First-principles data

- VNbCN (space group Pmm2): TPSS (remark: doubtful: it includes the strain energy of another functional's geometry) formation energy -0.70 eV per atom